Q: What does r²SCAN+SOC give for AlGa11 in Cm, no. 8 (remark: doubtful: the cell and its end members may not have kept one structure)?
A: The mixing enthalpy (reference states: Ga and Al, both in space group R-3m) is -2.836 meV atom⁻¹.